| crystal | system | method | remark | core-level Cl 2p3/2 binding energy (from the vacuum level of the adsorbate-free surface, calibrated to one measured line) [eV] |
|---|---|---|---|---|
| pristine p(2×2)-reconstructed Si(100) with buckled dimers | Cl atom (in Cl4Ta; bonded to Ta; one of 3 alike) of reacted TaCl5 (split into Cl4Ta (on Si) and Cl (on Si)), surface coverage 0.85 nm⁻² | PBEsol ΔSCF on r2SCAN+rVV10 geometries | its lab check passed, but had no case like this; other products may be lower; less sure, as electrons probably drifted into a level that the hole pulls down | 204.04 |
| clean α-Al2O3(0001) slab | Cl atom (in Cl4Nb; bonded to Nb; one of 2 alike) of reacted NbCl5 (split into Cl4Nb (on Al and O) and Cl (on Al)), surface coverage 0.73 nm⁻² | HSE06 ΔSCF on r2SCAN+rVV10 geometries | its lab check passed, but had no case like this; other products may be lower | 203.63 |